| Crystal | Case | Method | Remark | Shortest Al–Al bond length [Å] | Longest Al–Al bond [Å] | d(Al–N_ads) [Å] |
|---|---|---|---|---|---|---|
| bare Al(111) | surface Al atom (bonded to 7 Al, and to N of the adsorbate; level with the adsorbate-free surface's top heavy atom) beside the adsorbed product of the step N2H4 → NHNH2* + H* (N2H4 dissociates at a bond to H), coverage 0.91 per nm² | r²SCAN+rVV10 | the product may have lower forms | 2.68 | 2.92 | 2.05 |